First-principles data

Cs₂PbF₆ in #164, (101̄0) slab, d_slab = 11.1 Å | mBEEF | ionization potential (IP): 7.99 eV